First-principles data

Calculations on Nb2CoZn in P4/mmm with GGA-PBEsol yield a density of electronic states g(E) within roughly 0.2 eV on either side of the Fermi level of 0.797 states/eV per atom, a Fermi-surface average of v_F of 3.066 10⁵ m/s, a G_Hill of 66.71 GPa, a modulus of elasticity (Hill average) of 178.2 GPa, an elastic constant C11 of 279.0 GPa and an elastic constant C12 of 120.9 GPa.